{"formula": "(010) InGaAsSb surface", "sg": "Cm", "case": "thickness t = 6.5 Å", "xc": "sX-LDA", "theoretical band gap [eV]": 0.54}
{"formula": "(110) HfRhCuZn surface", "sg": "F-43m", "case": "thickness t = 10.9 Å", "xc": "PBEsol", "density of states within about 0.2 eV of the Fermi level [states/eV per atom]": 0.689}
{"formula": "TaSn2S4Se2", "sg": "Cm", "xc": "MS-PBEl", "remark": "doubtful: it includes the strain energy of another functional's geometry", "formation energy [eV per atom]": -0.44}
{"formula": "YCu2Ga2", "sg": "I4/mmm", "xc": "LDA", "density of states within about 0.4 eV of the Fermi level [states/eV per atom]": 0.486}
{"formula": "CaY6Se8", "sg": "Fm-3m", "case": "neutral point defect B_i, pure-element reservoirs, 60-atom supercell", "xc": "PBEsol", "remark": "doubtful", "formation energy [eV]": 2.26}
{"formula": "Sr2TiPtO6", "sg": "I4/m", "case": "Bi substituting for Pt, 1 in 4", "xc": "HSE06", "theoretical widest gap near the Fermi level [eV]": 0.823, "theoretical gap between filled and empty levels [eV]": 0.000}
{"formula": "Cs2AgAuBr3Cl3", "sg": "Fmm2", "xc": "optB88-vdW", "formation energy [eV per atom]": -1.46}
{"formula": "Na4BaAs2", "sg": "R-3m", "xc": "r2SCAN", "mean electron effective mass [electron masses]": 0.13}